DFT results

C-type yttrium sesquioxide, Ca–Ca defect pair (Ca<sub>Y</sub>–Ca<sub>Y</sub>), charge -1, spin 1/2, on the Y site with 6 O at a mean 2.28 Å and the Y site with 6 O at a mean 2.28 Å, about C1 symmetry by DD-PBE0 on HSE06 geometries (remark: this charge is never the stable one) => total calcium spin population 0.00 electrons, total oxygen spin population 1.02 electrons, total yttrium spin population -0.02 electrons